First-principles data

compound & symmetry & system & method & remark & result \\
\hline
hexagonal PtZr6Sb2 & No. 189 & +2.4% biaxial strain in the (11-20) plane & MS-B86bl & - & electronic density of states near the Fermi level (within about 0.2 eV) 0.727 states/eV per atom; strain energy per atom 15.20 meV/atom; average in-plane stress (tensile positive) 4.477 GPa \\
MnGa4 & Im-3m & +1% biaxial strain in the (111) plane & LDA & - & net spin moment 0.00 Bohr magnetons per atom \\
monoclinic Cu5Rh & No. 10 & - & SevenNet-l3i5 (machine-learned potential) & - & average volume per atom 12.4 A^3/atom \\
tetragonal La2CuSiAl6 & No. 99 & - & PBEsol & without LO-TO splitting & highest Γ-point phonon frequency 381 cm⁻¹ \\
triclinic ZnPSe2S & No. 2 & - & rVV10 & doubtful & directionally averaged hole effective mass (harmonic mean) 0.672 mₑ \\
BaPd3Ga2 & P6/mmm & - & r²SCAN & - & E_f -0.78 eV/atom \\
hexagonal AlTa2TiC2 & No. 194 & - & r²SCAN & - & intrinsic resistivity at 300 K 20.2 μΩ·cm \\
orthorhombic Sn2CaTe3 & No. 71 & - & optB88-vdW & - & theoretical bandgap 0.72 eV \\
stannite HgCu2GeTe4 & - & - & MN15 & - & theoretical minimum direct band gap 1.632 eV \\
tetragonal GaCuMg2Se4 & No. 121 & - & PBEsol & doubtful & orientationally averaged electronic relative permittivity εr,∞ 7.288; directionally averaged long-wavelength refractive index 2.700 \\
tetragonal Au2Ni4MnMgN2 & No. 139 & - & MACE-MPA-0 (machine-learned potential) & not the ground state & average volume per atom 12.0 A^3/atom \\
Ni2GeSb & P-6m2 & - & TM & - & average volume per atom 15.1 A^3/atom \\